- interstitial O near the SiO$_2$/4H-SiC interfaces on both polar faces, 0.6 Å into the amorphous SiO2 from interface 2, the C face, (000-1), of 4H-SiC against SiO2, bonded to 1 C + 2 Si at charge +2, bonded to 2 Si at charge -2: HSE06 (remark: one site in one model; a metastable level; this method missed its lab check) transition level above valence band of 4H-SiC (0/-1) 3.13 eV, transition level below conduction band of 4H-SiC (0/-1) 0.01 eV, transition level above valence band of amorphous SiO2 (0/-1) 5.45 eV, transition level below conduction band of amorphous SiO2 (0/-1) 2.02 eV, transition level above valence band of 4H-SiC (-1/-2) 2.71 eV, transition level below conduction band of 4H-SiC (-1/-2) 0.43 eV
- single Rh adatom at a type-A step edge (square microfacet) of Ag(111): r²SCAN+rVV10 (remark: the adatom is metastable, as it's lower once it enters or rearranges the surface) energy at the step's foot relative to the terrace -0.995 eV